DFT results

With r²SCAN, we obtain for Ti4NbMn5 in P4/mmm an ε″ (interband, 0.5 eV) of 64, an ε″ (interband, 0.75 eV) of 47, an ε″ (interband, 1 eV) of 38, an ε″ (interband, 1.25 eV) of 28, an ε″ (interband, 1.5 eV) of 24 and an ε″ (interband, 2 eV) of 21. With r²SCAN, we obtain for Y3ZrO in Pm-3m an ε″ (interband, 3 eV) of 9.7 and an ε″ (interband, 5 eV) of 3.9. With r²SCAN, we obtain for La2Au3Ga5 in Ibam an ε″ (interband, 3 eV) of 14 and an ε″ (interband, 5 eV) of 7.2. With r²SCAN, we obtain for Co3Si in P6_3/mmc an ε″ (interband, 0.5 eV) of 52, an ε″ (interband, 0.75 eV) of 49, an ε″ (interband, 1 eV) of 46, an ε″ (interband, 1.25 eV) of 43, an ε″ (interband, 1.5 eV) of 37 and an ε″ (interband, 2 eV) of 23.